r2SCAN run on TaNb4B6 (space group Cmmm) finished: formation energy = -0.83 eV per atom
r2SCAN run on Fe2WO6 (space group P42/mnm) finished: formation energy = -1.94 eV per atom
r²SCANh run on MgZnSeS (space group P3m1) finished: formation energy = -1.28 eV per atom
r2SCAN run on Cu2SnTeS2 (space group Imm2) finished: formation energy = -0.31 eV per atom
r²SCAN+rVV10 run on BaGa2I6 (space group P42/m) finished: formation energy = -1.04 eV per atom
HSE06 run on Ag16Ga8B8Se31S (space group P1) finished: formation energy = -0.37 eV per atom
r²SCAN+rVV10 run on SrEu7Er8Te16 (space group R-3m) finished: formation energy = -1.73 eV per atom
r2SCAN run on intermetallic Eu2In3Al (space group P3m1) finished: formation energy = -0.57 eV per atom
r2SCAN run on Y3Zn4Si4 (space group Immm) finished: formation energy = -0.51 eV per atom
r2SCAN run on intermetallic TiWRe2 (space group Fm-3m) finished: formation energy = -0.40 eV per atom
r2SCAN run on Hf3ZrO (hafnium zirconium oxide) (space group R-3) finished: formation energy = -1.18 eV per atom
r2SCAN run on intermetallic Ru2Be2Ga (space group I4/mmm) finished: formation energy = -0.22 eV per atom